Q: What does PBEsol give for lanthanum-doped wurtzite Al0.75Sc0.25N (12.5% of cation sites) (σ = 0, single SQS configuration, Al30Sc12La6N48) (remark: not checked against measurements)?
A: The lattice parameter a is 3.337 Å and the lattice constant c is 5.109 Å.

Q: What does HSE06 give for an interstitial H atom next to a La vacancy defect (H(i)–Vac(La)) in A-La2O3 (lowest-energy configuration for each charge state) (remark: the pair may not be bound; not checked against measurements)?
A: The formation energy relative to the unstrained crystal at -1.5% hydrostatic volume strain, charge -4, Fermi energy at the valence band edge is 185 meV, the formation energy relative to the unstrained crystal at +1.5% hydrostatic volume strain, charge -4, Fermi energy at the valence band edge is -213 meV, the strain-induced shift in formation energy under -2% in-plane biaxial strain on (001), q = -4, E_F = E_VBM is 258 meV, the strain-induced shift in formation energy under +2% in-plane biaxial strain on (001), q = -4, E_F = E_VBM is -881 meV, the strain-induced shift in formation energy for the lowest-energy defect orientation, uniaxial stress along [100], -1% strain, q = -4, E_F = E_VBM is -117 meV and the strain-induced shift in formation energy for the lowest-energy defect orientation, uniaxial stress along [100], +1% strain, q = -4, E_F = E_VBM is -118 meV.

Task: estimate the r²SCAN+rVV10 result for the reaction MoCl5 → MoCl4* + Cl* at a full inhibitor layer of (dimethylamino)trimethylsilane (bound by SiMe3(NMe2) + H* → SiC3H9* + C2H7N; 2.7 per nm²), less one molecule per cell, on a-WO3 surface (4.1 OH nm⁻²) representing the native oxide of tungsten (in-plane cell area 1.46 nm²) (remark: not checked against measurements; one patch of a glass that a learned potential made).
Answer: final-state energy with products adsorbed, relative to reactants at infinite separation -1.01 eV

Task: estimate the harmonic transition-state theory on rev-vdW-DF2 result for formation of cyclo[C(CH)CHCHCHCH]* and H* from cyclo[C(CH2)CHCHCHCH]* on the Rh(111) facet (remark: this method missed its lab check on barriers).
Answer: decadic logarithm of the forward rate coefficient in s⁻¹ at 200 °C 4.2, decadic logarithm of the forward rate coefficient in s⁻¹ at 300 °C 5.7, decadic logarithm of the forward rate coefficient in s⁻¹ at 400 °C 6.8, base-10 logarithm of the per-site reverse rate constant in s⁻¹ at 300 °C and unit coverages 8.7 and log10 of the probability of reaction per surface impingement from the gas at 300 °C 0.0

Task: estimate the ωB97M-V//ωB97X-D3(BJ) result for the gas-phase ion-pair formation e⁻ + RuH(CO)2 → Ru(CO)2⁺ + H⁻ + e⁻ (remark: not checked against measurements).
Answer: 0 K thermochemical threshold energy 9.26 eV

Q: What does ωB97X-D3(BJ) give for the pre-reactive complex in the gas-phase reaction of NbCl5 with CH3CH(CH3)OH forming Nb(CH3CH(CH3)O)Cl4 and HCl (in the singlet electronic state)?
A: The Nb-Cl internuclear distance for the bond broken in going from reactants to products is 2.33 Å, the MBO of the Nb–Cl bond that breaks in the reaction is 1.06, the H-O internuclear distance for the bond broken in going from reactants to products is 0.97 Å, the MBO of the H–O bond that breaks in the reaction is 0.93, the r(Nb–O) for the bond made in the reaction is 2.26 Å and the Mayer bond order of the Nb–O bond formed in the reaction is 0.30.

Q: What does B3LYP-D4/C-PCM give for the aqueous cleavage of the Si-O bond of Si((CH2)3NH2)(OH)2-OSiH3 (a cluster model of a low-k film or a silane's monolayer) by water (3 further explicit waters, in pure water, associative path) (remark: this method missed its lab check)?
A: The Gibbs free energy rise ΔG (25 °C, between the two barrier-defining points of ωB97M-V) is 74.0 kJ/mol.

Task: estimate the HSE06 on r²SCAN+rVV10 geometries result for a 4-layer stack of H-MoTe2 in AbA BcB CbC BcB stacking (sites lettered from the bottom, anions in capitals) (remark: not checked against measurements).
Answer: average electrostatic potential at the atoms of layer 2 relative to those of layer 1 (layers numbered from the bottom) -41.8 mV, average electrostatic potential at the atoms of layer 3 relative to those of layer 2 (layers numbered from the bottom) -0.8 mV and average electrostatic potential at the atoms of layer 4 relative to those of layer 3 (layers numbered from the bottom) -8.5 mV

Task: estimate the r²SCAN result for Pb substituting for Mo at the unstable stacking fault for 1/2[1-11] slip on (110) in Mo [Im-3m, no. 229] (remark: not checked against measurements).
Answer: ΔE_seg (site adjacent to the fault plane, nearest position, negative = segregation favored) -0.973 eV and change in fault energy per 1% of sites, estimated for a dilute random solid solution -40.0 mJ/m²

Task: estimate the B2GP-PLYP-D3(BJ)//ωB97X-D3(BJ) result for the reaction Y(SH)3(g) + e⁻ → Y(SH)2⁺(g) + SH(g) + 2e⁻ (remark: not checked against measurements).
Answer: 0 K thermochemical threshold energy 10.24 eV

Task: estimate the rev-vdW-DF2//r²SCAN+rVV10 result for a neutral Sb atom on Ge's site in Cl-covered Ge(001)-2×1 (1.28 nm² cell) (remark: r2SCAN+rVV10 missed its lab check; its electronic state is in doubt).
Answer: segregation energy to the first (top) atomic layer from the 9th (negative = energetically favored) -0.06 eV

Q: What does r²SCAN give for an interstitial Cu atom next to a substitutional C dopant (Cu(i)–C(Si)) in diamond cubic Si [Fd-3m, no. 227] (total spin moment of 0 μB in the +1 charge state and 1 μB in the 0 charge state) (remark: one charge is never the lowest (negative U); the pair isn't bound at some charges; such values missed their lab check)?
A: The emission FWHM at 0 K for electron capture in charge state +1 is 0.06 eV and the 0 K emission peak width (FWHM) for capture of a VBM hole by the 0 charge state is 0.07 eV.